First-principles data

Crystal  Symmetry  Case  Functional  Remark  net spin moment [μ_B/atom]  expt.
MnH2  I4/mmm  under 5 GPa pressure  GGA-PBEsol  not the ground state  0.00  -
URh2Ge2  I4/mmm  +2.4% uniaxial deformation along [100], cell otherwise fixed  HSE12s  -  0.00  -
Sr2CuNiO3Se  P4/nmm  -  SOGGA  -  0.14  -
Lu2IrCo  P4/mmm  under 5 GPa pressure  vdW-DF-cx  -  0.08  -
Mn2SSe2  R-3m  -  r2SCAN-L  -  1.55  -
HfCo2Ga  Pm-3m  -  SCAN+rVV10  -  0.38  HfCo2Ga (Heusler): saturation moment per atom 0.15 μB
Co3AgCu4  Cm  -  HSE  doubtful: the cells may be in different spin or electronic states, so their differences needn't come from the stated change  0.76  -
Mn6BSi2  P-62m  FM  GGA-PBEsol  -  0.80  -